formula & case & method & remark & ¹⁰⁵Pd isotropic hyperfine parameter a [MHz] & b(¹⁰⁵Pd) [A∥ = a + 2b] [MHz] \\
\hline
alpha-Al2O3 & Pd_Al, charge -2, spin 1/2, about C1 symmetry, nucleus: Pd with 6 O at 2.07 to 2.43 Å, part of the defect and with the most spin & PBEsol on HSE06 geometries & transition-metal guests' couplings missed their lab check; the orbital term is left out, and may be large & 62.8 & -41.3 \\